Simulation summary

[r²SCAN+rVV10//rev-vdW-DF2] adsorbed CH3C(C)CH on Ru(0001) with preadsorbed O at 9.8 atoms/nm², slab area 1.02 × 10⁻¹⁴ cm² per cell (remark: the same calculation in rev-vdW-DF2 missed its lab check on clean surfaces): formation energy ΔE_f with respect to gaseous CH4 and H2 = 4.18 eV, ΔΔE_ads vs. clean surface (positive = weaker binding) = 0.97 eV
[rev-vdW-DF2] CH2CHCC/β-Mo2N(001) (mixed Mo/N termination) (remark: this method missed its lab check; the program warned about an electronic state): formation energy ΔE_f with respect to gaseous CH4 and H2 = 3.69 eV